First-principles data

[PBEsol] monoclinic Ga₅AlN₆ [Cm], -3.6% biaxial strain in the (001) plane: ΔE vs. the undeformed cell = 34.98 meV atom⁻¹, average in-plane normal stress (+ tensile, − compressive) = -14.34 GPa